{"compound": "low-density non-crystalline InGaZnO4 (mass density 4.75 g/cm³)", "system": "In atom (bonded to 5 O; 3.85 Å from the defect) at interstitial H (charge -1; as H on metal; nearest metals Ga at 1.7 Å, Zn at 1.7 Å, Zn at 3.4 Å, In at 3.6 Å and Zn at 3.6 Å)", "method": "DFT-r2SCAN", "remark": "not checked against measurements; a learned potential made the glass; usually not the lowest form at this charge; without the cell's charged background, about 0.2 eV higher per unit of positive charge; with the core hole its sign may differ", "In 1s binding energy shift without final-state effects, relative to the In average in the defect-free film [eV]": -0.57, "initial-state In 1s core-level shift (CLS) from the same atom's binding energy in the pristine structure [eV]": -0.18}